r²SCAN+U predicts that the rubidium cobalt oxide RbCoO₂ (space group P2₁2₁2₁, no. 19) has a formation energy of -1.4 eV per atom.
GGA-PBE gives MgRu₂Ga intermetallic (space group Fm3̄m, no. 225) a density of 8.52 g/cm³, an energy above competing phases of 145 meV/atom, a cohesive energy of 4.46 eV/atom and a states at Fermi level of 1.22 per eV per atom.
r²SCAN predicts that PO2Cl3 (space group P21) has a net magnetic moment of 0.0 μB per atom.
r²SCAN gives Hf₆Ta₄Co₇ intermetallic (space group I4/mmm, no. 139) a net magnetic moment of 0.0 μB per atom.
r²SCAN predicts that the thallium manganese telluride TlMnTe₂ (space group R3m, no. 160) has a formation energy of -0.4 eV per atom.
r²SCAN predicts that Mn₃Ni₃SbAs₂ (space group P6̄2m, no. 189) (remark: the magnetic order is undecided) has a largest atomic moment of 3.95 μB, a magnetisation of 1.04 T, a size of the spin polarisation at Fermi level of 30 % and a lead of parallel spins over the best other order of 2 meV per magnetic atom.
r²SCAN+rVV10 predicts that cesium zinc borate fluoride (space group R32, no. 155) has a density of 4.04 g/cm³, an energy above competing phases of 43 meV/atom and a cohesive energy of 4.70 eV/atom.
GGA-PBE predicts that the cesium thallium chloride CsTl₄Cl₅ (space group Cmmm, no. 65) has a volume of 34 Å³ per atom.
GGA-PBE gives Ag(BF4)F (space group P4/n) a formation energy of -2.1 eV per atom.
r²SCAN gives U₃Si₂C (space group P4/mbm, no. 127) a formation energy of -0.4 eV per atom.
GGA-PBE predicts that the sodium gadolinium magnesium sulfide Na₃Gd₃Mg₂S₈ (space group C2/m, no. 12) has a density of 4.03 g/cm³, an energy above competing phases of 51 meV/atom and a cohesive energy of 4.31 eV/atom.
r²SCAN+rVV10 gives Rb2K2O(O2) (space group Pmmm) a formation energy of -1.2 eV per atom.